DFT results

monoclinic hafnium oxide (space group P2₁/c, no. 14), complex of substitutional C on the O site and substitutional Mg on the Hf site, charge -1, spin 1/2, on the O site with 3 Hf at a mean 2.08 Å, about C1 symmetry, nucleus: Hf with 6 O at 2.08 to 2.31 Å and 1 C at 2.21 Å, 2.21 Å from the atom with the most spin / hybrid DFT (HSE06) (remark: this charge is never the stable one; the isotropic part lacks core polarization) / hafnium-177 hyperfine interaction tensor eigenvalue closest to zero 16.0 MHz / ¹⁷⁷Hf A-tensor eigenvalue of intermediate magnitude 16.7 MHz / ¹⁷⁷Hf principal hyperfine coupling constant (largest in magnitude) 21.9 MHz
hafnium silicate (HfSiO₄) (space group I4₁/amd, no. 141), substitutional Sn on the Hf site, charge -1, spin 1/2, about D2d symmetry, nucleus: Hf with 8 O at 2.08 to 2.32 Å, 3.61 Å from the atom with the most spin, mean of 4 alike / hybrid DFT (HSE06) (remark: this charge is never the stable one; the isotropic part lacks core polarization) / hafnium-177 hyperfine interaction tensor eigenvalue closest to zero -1.57 MHz / ¹⁷⁷Hf A-tensor eigenvalue of intermediate magnitude -1.63 MHz / ¹⁷⁷Hf principal hyperfine coupling constant (largest in magnitude) -1.66 MHz
HZO (HfZrO₄) (space group Pc, no. 7), substitutional Zn on the Hf site, polar orthorhombic phase, Hf and Zr in alternate (001) planes, charge -1, spin 1/2, about C1 symmetry, nucleus: Hf with 7 O at 2.02 to 2.26 Å, 2.26 Å from the atom with the most spin / hybrid DFT (HSE06) (remark: this charge is never the stable one; the isotropic part lacks core polarization) / hafnium-177 hyperfine interaction tensor eigenvalue closest to zero -14.1 MHz / ¹⁷⁷Hf A-tensor eigenvalue of intermediate magnitude -15.0 MHz / ¹⁷⁷Hf principal hyperfine coupling constant (largest in magnitude) -16.6 MHz
beta-silicon nitride, complex of substitutional B on the Si site and substitutional Hf on the Si site, charge 0, spin 1/2, about Cs symmetry, nucleus: Hf with 5 N at 1.97 to 2.62 Å, part of the defect, 2.04 Å from the atom with the most spin / hybrid DFT (HSE06) (remark: the isotropic part lacks core polarization) / hafnium-177 hyperfine interaction tensor eigenvalue closest to zero -16.1 MHz / ¹⁷⁷Hf A-tensor eigenvalue of intermediate magnitude -29.9 MHz / ¹⁷⁷Hf principal hyperfine coupling constant (largest in magnitude) -30.8 MHz
alpha-quartz silica (space group P3₂21, no. 154), complex of substitutional Al on the Si site and substitutional Hf on the Si site, charge 0, spin 1/2, about C1 symmetry, nucleus: Hf with 4 O at 1.90 to 2.01 Å, part of the defect, 2.01 Å from the atom with the most spin / hybrid DFT (HSE06) (remark: HSE06, which gave the structure, may spread the hole too far; the isotropic part lacks core polarization) / hafnium-177 hyperfine interaction tensor eigenvalue closest to zero -8.60 MHz / ¹⁷⁷Hf A-tensor eigenvalue of intermediate magnitude -24.1 MHz / ¹⁷⁷Hf principal hyperfine coupling constant (largest in magnitude) -25.1 MHz
beta-gallium oxide, complex of substitutional Ca on the Ga site and substitutional Hf on the Ga site, charge +1, spin 1/2, on the Ga site with 6 O at a mean 2.00 Å and the Ga site with 6 O at a mean 2.00 Å, about C1 symmetry, nucleus: Hf with 6 O at 1.96 to 2.16 Å, part of the defect, 5.16 Å from the atom with the most spin / hybrid DFT (HSE06) (remark: the isotropic part lacks core polarization) / hafnium-177 hyperfine interaction tensor eigenvalue closest to zero -0.02 MHz / ¹⁷⁷Hf A-tensor eigenvalue of intermediate magnitude -0.07 MHz / ¹⁷⁷Hf principal hyperfine coupling constant (largest in magnitude) -0.07 MHz
wurtzite AlN (space group P63mc), Hf on Al's site next to Sc on Al's site, charge 0, spin 1/2, about C1 symmetry, nucleus: Hf with 4 N at 2.02 to 2.09 Å, part of the defect, 3.02 Å from the atom with the most spin / hybrid DFT (HSE06) (remark: hardly checked against measurements for such a metal; the isotropic part lacks core polarization) / hafnium-177 hyperfine interaction tensor eigenvalue closest to zero 45.9 MHz / ¹⁷⁷Hf A-tensor eigenvalue of intermediate magnitude 53.2 MHz / ¹⁷⁷Hf principal hyperfine coupling constant (largest in magnitude) 123 MHz
alpha-quartz GeO2 (space group P3121), Hf on Ge's site next to interstitial H, charge 0, spin 1/2, about C1 symmetry, nucleus: Hf with 4 O at 1.91 to 2.02 Å, part of the defect, 3.07 Å from the atom with the most spin / hybrid DFT (HSE06) (remark: this charge is never the stable one; the isotropic part lacks core polarization) / hafnium-177 hyperfine interaction tensor eigenvalue closest to zero 48.7 MHz / ¹⁷⁷Hf A-tensor eigenvalue of intermediate magnitude 49.5 MHz / ¹⁷⁷Hf principal hyperfine coupling constant (largest in magnitude) 65.8 MHz